DFT results

TiVGe4 [#22]; r2SCAN; N(E) within ~0.2 eV of EF: 0.424 states/eV per atom; free-carrier plasma energy averaged over all directions: 3.792 eV; direction-averaged ρλ: 17.59 10⁻¹⁶ Ω m²
PtCuAl2 [#225]; GAM; N(E) within ~0.2 eV of EF: 0.218 states/eV per atom; mean magnitude of the group velocity on the Fermi surface: 11.29 10⁵ m/s; Voigt–Reuss–Hill shear modulus: 52.78 GPa; Young's modulus (Voigt–Reuss–Hill average): 141.7 GPa; elastic modulus C11: 168.3 GPa; elastic modulus C12: 140.7 GPa